DFT results

In3Ga2AsSb4 (C2), Si substituting for Ga (site 2 of 2), 1 in 6 / PBEsol / calculated energy separation between the highest filled and lowest empty states: 0.000 eV
SrNi4Sn2, (101) thin film, roughly 8 Å in thickness, outermost Ni sites occupied by Pt / r2SCAN / calculated bandgap energy: 0.00 eV
Mn2Fe2Co3 (I4/mmm) / PBEsol / min. optical phonon freq. at Γ (imag. as negative): 134.9 cm-1
Hf2TiIrO8 (Cmm2), (100) slab, t_film = 10.0 Å / PBEsol / electronic density of states near the Fermi level (within about 0.2 eV): 0.403 states/eV per atom / near-E_F spin polarization: 8.96 % / largest local magnetic moment (spin contribution): 0.695 μ_B